First-principles data

[r2SCAN] Heusler Co2FeGa (210) surface: specific surface energy = 2.45 J m-2
[r²SCAN+rVV10] Cs2AgBiCl6 double perovskite (221) surface in Fm-3m: specific surface energy = 0.33 J m-2
[r2SCAN] Ba3ZnO4 in P21/m: modulus of rigidity (G) = 21 GPa, modulus of elasticity in tension = 59 GPa
[r2SCAN] Ca2Zn2Si3 (041) surface in Cmcm: electron work function = 3.10 eV
[DD-r²SCANH with spin-orbit coupling] CaYO(BO3) in Pnma: calculated VBM–CBM gap = 7.70 eV
[r2SCAN] HgCd4Te5 in R3m: bulk modulus B = 40 GPa
[r2SCAN] SnAs4O12 (001) surface in Pbcn: specific surface energy = 0.69 J m-2
[r²SCAN+rVV10] Cu2ZnSnTe2Se2 (11-1) surface in P1 (remark: may be polar): specific surface energy = 0.56 J m-2